We ran GGA-PBEsol on ordered Li$_2$S$_{0.5}$Se$_{0.5}$ [P4/mmm, #123] and found that its formation energy is -1.29 eV/atom.
When the (010) surface of Y6Au5Sn [Cmmm] (22.8 Å film) is calculated with r²SCAN, the DOS within ~0.2 eV of E$_F$ is 0.572 states/eV per atom.
When Cu4Zn2Si2TeSe7 [P1] (far pair) is calculated with MACE-MPA-0 (machine-learned potential), the pair association energy (negative favors association) is -0.036 eV.
We ran HSE on PbBi$_2$O$_6$ [P$\bar{3}$1m, #162] and found that its formation energy is -0.85 eV/atom.
We ran BEEF-vdW on the (100) surface of La3Ni2Ge2 [Immm] (10.6 Å film) and found that its work function φ is 3.33 eV.
When Al$_4$GaNP$_4$ [Imm2, #44] is calculated with r²SCAN, the V/N is 18.2 Å3/atom.
When a (110)-oriented film of Hf$_3$RhCu$_2$ (slab thickness ca. 9 Å, Miller indices {110} in the underlying cubic lattice, Ag substitution at the outermost Cu positions) is calculated with HSE, the DOS within ~0.2 eV of E$_F$ is 0.675 states/eV per atom.
We ran HSE on Nb$_2$Ni$_2$GeSi [P4mm, #99] and found that its DOS within ~0.4 eV of E$_F$ is 0.557 states/eV per atom.
When the (100) surface of Ga2BN2P [Imm2] (8.0 Å film) is calculated with PBEsol+D3(BJ), the calculated bandgap energy is 1.32 eV.
When the $\mathrm{H_{i}}$[0] defect in Ga$_3$NPAs [P3m1, #156] (48-atom supercell, referenced to the pure elements) is calculated with r2SCAN+D3(BJ)-ATM, the E$_{form}$ is -0.16 eV.
When Co substituting for Al in gamma-TiAl [P4/mmm] (1 in 16) is calculated with GGA-PBEsol, the substitutional energy is 0.47 eV.
We ran GGA-PBEsol on Mg$_3$SnSe$_4$(100) surface [I$\bar{4}$2m, #121] (12.3 Å thick layer) and found that its ionization potential (IP) is 5.33 eV.
We ran HSE on the (11-20) surface of Rh2Sn3 [P63/mmc] (4.2 Å film) and found that its calculated bandgap energy is 0.00 eV.
We ran HSE on Au$_6$InSn$_3$(110) surface [Cmc2$_1$, #36] (13.9 Å thick layer) and found that its calculated bandgap energy is 0.00 eV.
When WPd$_{12}$Sn$_3$ [P4/mmm, #123] is calculated with r²SCAN, the DOS within ~0.4 eV of E$_F$ is 0.490 states/eV per atom.
We ran r2SCAN+D4 on Cs$_2$Ga$_2$As$_2$O(110) surface [C2/m, #12] (7.6 Å thick layer) and found that its electron affinity (EA) is 1.43 eV.